When SrPbCd2O2S2 (P3m1) is calculated with LDA, the calculated energy gap is 1.71 eV.